Relaxed structures from a DFT study of Ga on Hf's site near the interface of amorphous HfO2 on amorphous InGaZn4O7

They can include metastable forms and reference structures, such as a clean host or a free molecule. Learned potentials proposed many of the starting structures, and made any amorphous part.

A periodic cell (Ga12Hf39In11O157Zn44, net moment 1 μB), relaxed in r2SCAN:
263
Lattice="11 0 0 0 11 0 0 0 26.5684" pbc="T T T"
O 4.406 8.58 0.146
O 10.953 7.093 0.547
O 2.955 6.461 0.674
In 1.453 2.504 0.836
O 6.782 8.953 0.927
O 9.729 9.476 0.865
Zn 7.35 7.092 1.109
Zn 0.165 10.766 1.052
O 6.178 5.535 1.307
Zn 5.903 1.776 1.435
O 1.286 4.465 1.483
Zn 2.874 8.351 1.457
O 1.875 9.948 1.477
O 5.169 10.963 1.513
In 8.006 10.497 1.584
O 10.851 1.562 2.022
Zn 4.439 6.015 1.982
Zn 3.327 0.058 2.151
Zn 10.175 7.917 2.173
O 7.805 1.436 2.294
O 2.62 1.858 2.471
Zn 5.546 9.142 2.515
O 5.394 3.237 2.568
O 8.894 4.126 2.689
Zn 6.919 4.362 2.703
Ga 9.296 2.361 2.774
O 8.43 7.26 2.782
O 4.249 7.801 2.889
Zn 1.477 5.189 3.216
O 3.456 5.427 3.622
O 7.05 9.971 3.583
Zn 0.984 1.854 3.708
In 3.733 3.218 3.733
O 0.122 6.527 3.651
O 10.257 9.195 3.908
O 3.995 10.603 4.01
In 9.04 5.724 4.126
Zn 5.794 0.253 4.39
O 1.718 3.537 4.443
O 9.961 1.898 4.517
Zn 8.217 8.711 4.455
O 7.078 4.91 4.622
Ga 3.62 7.059 4.619
O 2.194 8.378 4.574
Zn 10.146 10.96 4.724
Ga 0.406 7.98 4.766
O 5.037 2.088 5.034
O 1.272 0.321 5.093
Ga 2.742 10.056 5.169
Zn 6.368 3.394 5.492
O 8.272 7.225 5.673
O 5.046 7.414 5.732
Zn 1.053 4.726 5.909
O 10.049 4.997 5.868
Zn 9.568 3.1 6.105
Zn 6.525 6.176 6.1
O 8.899 10.423 6.11
O 2.385 6.132 6.262
O 6.013 10.88 6.393
Ga 1.188 1.397 6.63
O 0.093 7.974 6.575
O 7.773 2.462 6.732
Zn 4.681 1.344 6.773
Zn 5.356 9.018 6.769
Ga 7.699 0.545 6.933
O 0.469 3.043 6.925
O 5.344 4.542 6.884
O 3.296 9.529 6.888
In 9.46 6.624 7.333
O 2.855 1.173 7.39
Zn 10.218 9.614 7.377
Zn 3.711 5.355 7.491
Zn 1.997 7.719 7.55
O 0.089 0.369 7.702
O 7.61 5.591 7.984
In 6.567 3.719 8.44
O 6.334 8.408 8.385
O 5.225 2.072 8.51
Ga 2.667 10.517 8.463
O 7.712 0.333 8.748
Zn 0.649 3.949 8.708
O 10.677 5.621 8.736
O 9.404 8.45 8.756
O 1.444 9.161 8.822
O 2.608 4.207 8.886
O 3.485 6.965 8.854
Zn 3.323 2.422 9.224
Ga 0.242 1.004 9.434
Zn 4.627 8.412 9.52
Zn 5.754 0.59 9.605
In 6.713 6.531 9.621
O 4.195 10.313 9.593
O 2.047 0.849 9.826
O 10.676 2.675 9.811
In 7.713 9.405 9.808
O 5.328 4.955 10.035
In 10.952 9.017 10.32
Zn 8.253 1.443 10.42
O 7.35 3.206 10.431
O 10.117 10.964 10.393
In 3.271 5.572 10.459
Ga 10.273 5.975 10.469
O 8.423 6.207 10.873
O 6.045 8.045 10.914
O 6.908 0.057 11.082
O 4.061 2.183 11.069
O 0.535 7.17 11.061
Zn 5.555 3.449 11.408
In 3.332 0.052 11.522
O 8.957 8.957 11.502
Zn 8.362 4.382 11.677
O 10.367 4.621 11.746
Zn 10.738 2.704 11.766
O 1.597 9.848 11.909
O 2.24 4.66 12.079
O 3.709 6.949 12.086
Zn 2.063 8.002 12.16
Zn 9.423 10.732 12.237
O 9.041 1.702 12.295
Zn 2.694 2.734 12.401
Zn 8.293 7.478 12.524
O 4.721 9.823 12.58
Ga 5.139 8.011 12.678
Zn 6.376 10.862 12.92
O 0.966 1.904 12.986
Zn 0.481 5.528 13.104
O 5.118 4.118 13.208
O 3.627 0.979 13.47
O 6.609 7.165 13.485
O 8.088 4.239 13.606
Zn 3.426 5.169 13.622
Zn 1.1 10.948 13.679
O 6.499 1.704 13.756
O 9.549 6.71 13.84
O 1.364 7.177 13.763
O 10.259 10.07 13.845
Ga 8.216 2.393 13.853
Zn 6.371 5.251 14.099
Zn 10.715 8.198 14.314
O 7.201 9.722 14.256
O 2.898 3.256 14.401
O 4.463 8.216 14.639
Zn 4.093 10.27 14.592
Hf 4.755 2.258 14.669
O 10.848 4.364 14.706
O 2.177 9.796 14.903
Hf 1.069 2.764 15.002
O 9.311 1.649 15.143
Hf 9.189 5.373 15.343
Ga 6.724 8.071 15.343
Hf 8.796 10.435 15.313
Hf 2.575 7.747 15.38
O 3.056 5.781 15.46
O 0.948 0.928 15.628
O 7.045 6.089 15.766
O 8.576 8.4 15.935
O 4.805 0.664 15.985
O 5.068 3.725 16.054
O 0.633 8.022 16.134
O 8.142 3.851 16.228
O 7.584 0.503 16.543
O 10.226 10.089 16.634
O 1.814 3.335 16.823
Hf 1.294 10.299 16.846
O 5.931 8.927 16.892
Hf 3.4 4.62 17.121
O 9.768 6.075 17.138
Hf 8.779 2.136 17.189
O 5.177 6.233 17.189
O 2.907 8.759 17.182
Hf 6.584 4.645 17.449
Hf 10.049 8.083 17.392
Hf 5.901 0.023 17.617
O 10.255 3.542 18.026
O 1.944 0.695 18.087
Hf 4.516 7.959 18.117
O 10.13 1.066 18.312
O 7.26 2.791 18.32
O 3.053 6.223 18.357
Hf 0.906 2.297 18.518
O 4.869 4.137 18.526
O 0.292 9.377 18.627
O 7.66 5.75 18.789
O 8.723 8.62 18.879
O 4.785 9.841 18.895
O 7.476 0.186 19.017
O 5.104 1.422 19.183
Hf 9.566 5.099 19.201
O 2.309 3.769 19.254
O 0.356 6.808 19.359
Hf 9.368 10.564 19.542
O 5.627 7.419 19.807
Hf 4.177 3.163 20.121
Hf 1.846 5.615 20.159
Hf 7.209 1.914 20.301
Hf 7.657 7.658 20.293
Hf 1.057 8.702 20.344
O 8.664 3.583 20.354
O 0.635 1.951 20.52
O 2.401 10.245 20.516
Hf 4.358 10.905 20.517
O 10.944 4.633 20.744
O 2.727 7.517 20.705
O 8.984 1.061 20.839
O 8.996 6.379 20.937
O 10.887 10.287 21.041
O 5.909 3.341 21.108
O 3.344 1.58 21.187
O 3.608 4.955 21.216
O 8.367 9.46 21.264
O 6.148 0.469 21.424
Hf 10.008 2.69 21.57
Hf 4.691 7.311 21.651
Hf 1.583 0.638 21.825
O 4.704 9.387 21.86
O 10.973 7.938 22.058
O 6.706 7.949 22.16
O 1.413 5.87 22.337
Hf 10.221 5.86 22.491
O 5.783 5.827 22.62
O 7.886 2.486 22.66
Hf 6.567 10.001 22.724
Hf 9.879 9.816 22.827
O 10.848 1.103 22.934
O 1.768 3.221 22.958
Hf 6.564 4.011 22.967
O 1.666 9.686 22.997
O 10.321 3.891 23.203
Hf 2.989 4.639 23.174
O 8.299 5.438 23.449
O 3.599 7.213 23.368
Hf 1.574 7.675 23.434
O 8.278 10.831 23.546
O 4.651 3.428 23.628
O 2.352 0.957 23.783
O 8.854 8.204 23.76
Hf 7.114 7.031 24.085
O 5.735 0.538 24.222
Hf 0.566 2.422 24.469
O 10.985 6.687 24.475
O 6.053 8.841 24.51
Hf 7.777 1.457 24.651
O 10.784 9.64 24.721
Hf 4.07 1.838 24.854
Zn 9.161 4.084 24.901
O 2.486 5.627 24.889
O 7.199 3.528 24.969
Hf 1.843 10.391 25.003
O 9.564 2.045 25.098
O 5.605 6.064 25.241
O 2.164 8.37 25.265
Hf 3.924 7.125 25.484
O 2.418 2.868 25.585
Hf 9.861 8.066 25.631
O 0.011 4.059 25.745
O 3.672 10.981 25.755
O 8.188 6.987 25.907
O 0.827 0.848 26.052
Hf 5.57 10.145 26.069
O 7.303 0.345 26.307
Zn 5.922 4.362 26.265
O 5.127 2.561 26.369
Hf 1.099 5.621 26.407

A periodic cell (Ga12Hf39In11O157Zn44, charge +1), relaxed in r2SCAN:
263
Lattice="11 0 0 0 11 0 0 0 26.5684" pbc="T T T"
O 4.402 8.549 0.14
O 10.938 7.083 0.557
O 2.928 6.451 0.687
In 1.436 2.502 0.819
O 9.711 9.459 0.884
O 6.745 8.922 0.966
Zn 0.14 10.758 1.039
Zn 7.335 7.073 1.126
O 6.164 5.512 1.314
Zn 5.906 1.749 1.441
O 1.875 9.94 1.389
O 1.263 4.453 1.479
Zn 2.866 8.336 1.469
O 5.168 10.943 1.496
In 7.988 10.465 1.609
O 10.836 1.55 2.006
Zn 4.424 6.004 1.992
Zn 3.315 0.047 2.11
Zn 10.156 7.902 2.187
O 7.795 1.422 2.268
O 2.615 1.842 2.441
O 5.383 3.209 2.559
Zn 5.513 9.134 2.56
O 8.87 4.112 2.691
Zn 6.901 4.341 2.718
Ga 9.282 2.348 2.765
O 8.408 7.247 2.784
O 4.223 7.779 2.904
Zn 1.468 5.176 3.211
O 3.454 5.392 3.609
O 7.03 9.965 3.599
Zn 0.972 1.834 3.682
In 3.717 3.192 3.73
O 0.106 6.513 3.653
O 10.241 9.18 3.916
O 3.986 10.579 3.971
In 9.016 5.718 4.125
Zn 5.767 0.227 4.427
O 1.701 3.507 4.424
O 9.944 1.88 4.504
Zn 8.209 8.742 4.511
O 7.05 4.901 4.625
Ga 3.578 7.019 4.648
O 2.177 8.378 4.563
Zn 10.145 10.95 4.723
Ga 0.397 7.966 4.769
O 5.029 2.068 5.031
O 1.268 0.316 5.069
Ga 2.738 10.051 5.151
Zn 6.365 3.374 5.508
O 8.248 7.221 5.679
O 5.017 7.4 5.757
Zn 1.018 4.709 5.874
O 10.015 4.982 5.86
Zn 9.546 3.08 6.095
Zn 6.496 6.164 6.101
O 8.871 10.394 6.089
O 2.362 6.114 6.161
O 5.982 10.85 6.427
Ga 1.184 1.401 6.601
O 0.085 7.971 6.584
O 7.757 2.439 6.72
Zn 4.688 1.361 6.794
Ga 7.679 0.525 6.923
O 0.452 3.039 6.907
O 5.308 4.503 6.881
Zn 5.288 8.977 6.865
O 3.273 9.543 6.88
In 9.433 6.611 7.331
O 2.85 1.189 7.363
Zn 3.68 5.364 7.428
Zn 10.198 9.617 7.376
Zn 1.954 7.739 7.523
O 0.07 0.378 7.669
O 7.549 5.631 7.976
O 5.212 2.075 8.549
In 6.525 3.758 8.471
Ga 2.667 10.558 8.451
O 6.162 8.428 8.579
O 7.709 0.319 8.738
Zn 0.612 3.94 8.689
O 10.661 5.617 8.704
O 3.406 6.936 8.694
O 9.373 8.458 8.754
O 1.448 9.209 8.824
O 2.566 4.214 8.901
Zn 3.321 2.454 9.232
Ga 0.229 1.023 9.397
Zn 5.794 0.542 9.567
Zn 4.421 8.379 9.632
O 4.179 10.341 9.615
In 6.72 6.584 9.656
O 2.038 0.911 9.799
O 10.611 2.676 9.793
In 7.771 9.431 9.885
O 5.308 5.033 10.061
In 10.968 9.035 10.308
Zn 8.287 1.488 10.399
O 7.342 3.241 10.441
In 3.217 5.651 10.39
Ga 10.32 6.004 10.447
O 10.107 10.99 10.366
O 8.481 6.19 10.841
O 0.657 7.168 10.932
O 6.971 0.105 11.082
O 4.028 2.264 11.116
O 6.51 8.067 11.162
Zn 5.554 3.518 11.426
O 3.822 7.513 11.412
In 3.344 0.141 11.506
O 9.128 8.964 11.55
Zn 8.428 4.4 11.666
O 10.47 4.642 11.716
Zn 10.743 2.708 11.752
O 1.619 9.963 11.941
Zn 2.087 8.093 12.103
O 2.429 4.859 12.184
O 9.065 1.721 12.302
Zn 9.513 10.768 12.253
Zn 2.686 2.846 12.405
Zn 8.167 7.527 12.465
Ga 5.178 8.126 12.618
O 4.858 9.98 12.561
Zn 6.533 10.918 12.944
O 0.995 1.991 12.997
Zn 0.576 5.53 13.068
O 5.175 4.157 13.249
O 3.579 0.965 13.515
O 8.146 4.252 13.587
O 6.501 7.213 13.619
Zn 1.149 0.032 13.698
O 1.337 7.239 13.65
O 6.53 1.732 13.791
O 9.453 6.754 13.805
Ga 8.254 2.42 13.865
Zn 3.517 5.066 13.853
O 10.326 10.142 13.888
Zn 6.447 5.271 14.13
Zn 10.637 8.22 14.205
O 7.352 9.719 14.224
O 4.155 8.225 14.292
O 2.942 3.221 14.406
Zn 4.047 10.261 14.477
Hf 4.798 2.252 14.732
O 10.924 4.417 14.665
O 2.171 9.867 14.951
Hf 1.097 2.814 15.058
O 9.345 1.676 15.158
Hf 9.236 5.4 15.329
Hf 2.477 7.744 15.331
Hf 8.867 10.478 15.348
Ga 6.924 8.021 15.404
O 2.966 5.799 15.539
O 0.94 0.978 15.677
O 7.241 6.09 15.753
O 4.801 0.62 15.96
O 0.561 8.056 16.029
O 8.68 8.437 15.988
O 5.107 3.721 16.07
O 8.182 3.868 16.222
O 7.586 0.525 16.526
O 10.248 10.135 16.746
O 5.924 8.896 16.774
O 1.849 3.384 16.852
Hf 1.327 10.324 16.872
O 5.107 6.2 17.133
O 2.917 8.69 17.123
Hf 8.771 2.169 17.191
O 9.826 6.054 17.154
Hf 3.422 4.744 17.294
Hf 6.573 4.726 17.396
Hf 10.133 8.043 17.454
Hf 5.899 10.968 17.571
O 1.984 0.71 18.113
O 10.256 3.534 18.062
Hf 4.521 7.846 18.05
O 10.136 1.072 18.332
O 7.258 2.825 18.307
Hf 0.928 2.312 18.522
O 2.929 6.258 18.533
O 4.899 4.136 18.58
O 0.426 9.306 18.599
O 7.67 5.814 18.788
O 4.809 9.786 18.85
O 8.763 8.604 18.904
O 7.468 0.169 18.983
O 5.109 1.403 19.168
Hf 9.565 5.115 19.22
O 2.313 3.766 19.291
O 0.258 6.777 19.388
Hf 9.335 10.561 19.534
O 5.592 7.374 19.801
Hf 4.173 3.139 20.137
Hf 7.18 1.913 20.24
Hf 1.798 5.601 20.216
Hf 7.639 7.612 20.269
O 8.63 3.582 20.37
Hf 1.045 8.697 20.377
O 0.622 1.939 20.519
O 2.397 10.225 20.528
Hf 4.362 10.859 20.473
O 8.947 1.067 20.818
O 10.915 4.608 20.771
O 2.627 7.495 20.907
O 8.945 6.343 20.997
O 10.855 10.269 21.021
O 5.901 3.294 21.136
O 3.352 1.541 21.177
O 3.598 4.944 21.257
O 8.334 9.455 21.27
O 6.146 0.442 21.393
Hf 9.987 2.683 21.566
Hf 4.69 7.26 21.651
Hf 1.584 0.637 21.819
O 4.707 9.347 21.835
O 6.701 7.908 22.147
O 10.952 7.898 22.066
O 1.373 5.793 22.399
Hf 10.195 5.857 22.541
O 5.831 5.79 22.619
O 7.917 2.466 22.711
Hf 6.59 9.963 22.665
Hf 9.902 9.771 22.834
O 10.836 1.078 22.938
O 1.757 3.147 22.933
Hf 6.549 3.964 22.975
O 1.582 9.672 22.99
O 10.324 3.859 23.218
Hf 2.962 4.588 23.199
O 3.63 7.14 23.391
Hf 1.611 7.641 23.384
O 8.305 5.375 23.541
O 4.643 3.401 23.635
O 8.287 10.78 23.552
O 8.877 8.133 23.741
O 2.371 0.906 23.778
Hf 7.105 7.016 24.09
O 5.743 0.542 24.22
Hf 0.557 2.391 24.466
O 0.009 6.681 24.493
O 6.076 8.829 24.492
Hf 7.763 1.383 24.654
Hf 4.068 1.79 24.837
O 10.754 9.644 24.758
Zn 9.141 4.019 24.896
O 2.495 5.571 24.918
O 7.173 3.462 25.001
Hf 1.827 10.358 25.009
O 9.546 2.043 25.128
O 5.611 6.034 25.249
O 2.181 8.343 25.22
Hf 3.912 7.077 25.498
O 2.423 2.835 25.561
Hf 9.861 8.048 25.64
O 0.013 4.029 25.743
O 3.675 10.951 25.749
O 8.159 7.012 25.924
O 0.815 0.84 26.037
Hf 5.565 10.104 26.059
O 7.309 0.277 26.305
Zn 5.915 4.346 26.279
O 5.139 2.543 26.375
Hf 1.08 5.612 26.406

A periodic cell (Ga12Hf39In11O157Zn44, charge +1), relaxed in r2SCAN:
263
Lattice="11 0 0 0 11 0 0 0 26.5684" pbc="T T T"
O 4.405 8.543 0.122
O 10.947 7.079 0.548
O 2.932 6.429 0.667
In 1.487 2.5 0.799
O 6.766 8.928 0.943
O 9.725 9.462 0.879
Zn 0.144 10.771 1.046
Zn 7.342 7.073 1.116
O 6.172 5.514 1.306
Zn 5.9 1.75 1.435
Zn 2.866 8.333 1.441
O 1.877 9.94 1.376
O 1.271 4.445 1.455
O 5.168 10.938 1.505
In 7.995 10.473 1.594
O 10.86 1.56 2
Zn 4.435 6.001 1.978
Zn 3.319 0.036 2.115
Zn 10.17 7.906 2.176
O 7.809 1.42 2.28
O 2.628 1.843 2.435
Zn 5.528 9.127 2.534
O 5.404 3.21 2.569
O 8.896 4.116 2.671
Zn 6.922 4.341 2.697
Ga 9.3 2.35 2.752
O 8.425 7.248 2.783
O 4.22 7.787 2.872
Zn 1.47 5.171 3.189
O 3.448 5.404 3.599
O 0.121 6.517 3.643
O 7.036 9.958 3.589
Zn 0.985 1.837 3.68
In 3.73 3.2 3.715
O 10.248 9.185 3.912
O 3.984 10.594 3.986
In 9.043 5.707 4.114
Zn 5.778 0.25 4.385
O 1.714 3.515 4.418
Zn 8.208 8.692 4.443
O 9.956 1.891 4.501
O 7.083 4.897 4.613
Ga 3.59 7.033 4.612
O 2.183 8.378 4.56
Zn 10.134 10.957 4.71
Ga 0.401 7.97 4.763
O 5.026 2.083 5.033
O 1.27 0.319 5.08
Ga 2.736 10.052 5.155
Zn 6.361 3.387 5.482
O 8.274 7.212 5.669
O 5.038 7.405 5.695
Zn 1.057 4.706 5.879
O 10.055 4.984 5.857
Zn 9.565 3.088 6.088
Zn 6.52 6.175 6.07
O 8.892 10.43 6.106
O 2.387 6.12 6.208
O 5.999 10.878 6.389
Ga 1.188 1.39 6.618
O 0.099 7.973 6.578
O 7.768 2.458 6.732
Zn 5.347 9.005 6.739
Zn 4.677 1.346 6.775
Ga 7.684 0.541 6.928
O 0.469 3.036 6.921
O 5.356 4.544 6.884
O 3.282 9.528 6.88
In 9.471 6.605 7.314
O 2.854 1.176 7.389
Zn 10.202 9.615 7.352
Zn 3.719 5.368 7.457
Zn 2.004 7.727 7.527
O 0.104 0.356 7.704
O 7.643 5.561 7.98
O 6.324 8.39 8.337
In 6.584 3.708 8.427
O 5.222 2.079 8.515
Ga 2.667 10.52 8.461
O 7.692 0.334 8.748
Zn 0.646 3.959 8.693
O 10.69 5.638 8.74
O 9.386 8.458 8.748
O 3.487 6.945 8.763
O 1.466 9.152 8.849
O 2.6 4.225 8.904
Zn 3.316 2.436 9.21
Ga 0.252 1.018 9.427
Zn 4.598 8.387 9.482
Zn 5.754 0.584 9.593
In 6.74 6.542 9.574
O 4.197 10.306 9.605
O 2.055 0.856 9.821
O 10.697 2.689 9.826
In 7.705 9.416 9.802
O 5.342 4.999 10.065
In 10.914 9.021 10.269
Zn 8.258 1.438 10.426
O 7.352 3.206 10.435
In 3.271 5.604 10.438
O 10.108 10.984 10.377
Ga 10.281 5.993 10.47
O 6.141 8.118 10.835
O 8.434 6.222 10.876
O 6.908 0.075 11.093
O 4.036 2.23 11.064
O 0.511 7.207 11.074
Zn 5.539 3.474 11.395
In 3.339 0.076 11.512
O 8.967 8.989 11.525
Zn 8.394 4.385 11.634
O 3.661 7.265 11.713
Zn 10.761 2.724 11.778
O 10.418 4.652 11.76
O 1.567 9.956 11.965
Zn 1.988 8.091 12.144
O 2.359 4.747 12.192
Zn 9.509 10.744 12.239
O 9.069 1.71 12.298
Zn 2.709 2.745 12.435
Zn 8.281 7.497 12.53
Ga 5.15 8.033 12.476
O 4.748 9.836 12.616
Zn 6.41 10.844 12.924
O 0.974 1.928 13.03
Zn 0.599 5.528 13.095
O 5.148 4.072 13.257
O 3.697 1.018 13.436
O 6.51 7.123 13.352
O 8.131 4.258 13.573
Zn 1.107 10.964 13.71
O 6.564 1.639 13.828
Ga 8.242 2.428 13.833
Zn 3.456 5.008 13.842
O 1.346 7.253 13.779
O 9.48 6.839 13.946
O 10.233 10.151 13.943
Zn 6.435 5.255 14.051
O 7.183 9.606 14.337
Zn 10.69 8.269 14.388
O 2.889 3.179 14.471
Zn 4.115 10.31 14.543
O 4.486 8.153 14.644
Hf 4.793 2.25 14.715
O 10.885 4.38 14.669
O 2.254 9.842 14.913
Hf 1.035 2.745 15.053
O 9.323 1.689 15.15
Hf 9.211 5.393 15.334
Ga 6.333 7.976 15.259
Hf 8.661 10.576 15.261
Hf 2.583 7.773 15.363
O 2.935 5.793 15.534
O 0.885 0.88 15.724
O 7.196 6.221 15.663
O 4.759 0.629 15.993
O 5.068 3.746 16.065
O 8.115 3.893 16.221
O 0.658 8.228 16.181
O 9.032 8.716 16.186
O 7.473 0.63 16.478
O 1.774 3.376 16.845
O 5.976 8.909 16.896
O 9.705 9.888 16.891
Hf 1.502 10.323 16.925
O 9.864 6.007 17.149
O 5.089 6.245 17.104
Hf 8.738 2.177 17.21
O 2.988 8.771 17.162
Hf 3.379 4.727 17.274
Hf 6.521 4.754 17.376
Hf 5.866 10.98 17.618
Hf 10.41 7.849 17.73
O 2.133 0.743 18.109
O 10.205 0.945 18.124
O 10.201 3.46 18.104
Hf 4.543 7.84 18.132
O 7.294 2.893 18.368
Hf 0.933 2.279 18.484
O 2.934 6.268 18.517
O 4.882 4.16 18.556
O 0.492 9.471 18.605
O 7.623 5.822 18.762
O 7.506 0.177 18.929
O 4.803 9.795 18.913
O 8.903 8.518 18.957
O 5.144 1.407 19.179
O 2.313 3.781 19.247
Hf 9.405 4.97 19.273
O 0.386 6.946 19.346
Hf 9.376 10.548 19.465
O 5.609 7.374 19.835
Hf 4.181 3.155 20.129
Hf 1.817 5.599 20.225
Hf 7.184 1.894 20.295
Hf 7.661 7.637 20.293
Hf 1.101 8.761 20.428
O 0.627 1.938 20.472
O 8.588 3.598 20.467
Hf 4.386 10.883 20.521
O 2.425 10.28 20.565
O 9.008 1.097 20.71
O 10.92 4.66 20.695
O 2.661 7.501 20.917
O 8.957 6.338 20.96
O 10.848 10.28 21.015
O 5.9 3.318 21.12
O 3.377 1.579 21.188
O 8.326 9.466 21.243
O 3.555 4.896 21.269
O 6.177 0.442 21.407
Hf 10.023 2.663 21.581
Hf 4.707 7.274 21.697
Hf 1.601 0.694 21.847
O 4.732 9.363 21.858
O 10.976 7.884 22.043
O 6.722 7.904 22.17
O 1.376 5.77 22.392
O 5.799 5.786 22.63
Hf 10.173 5.874 22.557
O 7.877 2.424 22.665
Hf 6.611 9.956 22.696
O 1.685 3.057 22.845
Hf 9.918 9.764 22.832
O 10.815 1.089 22.91
Hf 6.552 3.963 22.984
O 1.558 9.654 22.976
O 10.3 3.88 23.195
Hf 2.894 4.481 23.203
O 3.653 7.239 23.418
Hf 1.622 7.617 23.395
O 8.288 5.391 23.497
O 8.307 10.779 23.544
O 4.624 3.375 23.609
O 8.906 8.119 23.72
O 2.375 0.88 23.785
Hf 7.114 7.004 24.104
O 5.745 0.529 24.217
Hf 0.517 2.38 24.482
O 0.001 6.675 24.483
O 6.12 8.837 24.505
Hf 7.773 1.4 24.643
O 10.746 9.668 24.76
Hf 4.088 1.776 24.852
Zn 9.135 4.045 24.919
O 2.475 5.596 24.859
O 7.173 3.465 24.978
Hf 1.83 10.345 25.02
O 9.554 2.016 25.115
O 2.144 8.328 25.242
O 5.616 6.032 25.252
O 2.401 2.884 25.479
Hf 3.921 7.068 25.494
Hf 9.87 8.056 25.639
O 10.998 4.042 25.723
O 3.675 10.94 25.756
O 8.188 6.998 25.915
O 0.841 0.852 26.043
Hf 5.578 10.104 26.071
O 7.303 0.308 26.305
Zn 5.908 4.324 26.28
O 5.077 2.541 26.386
Hf 1.085 5.613 26.385
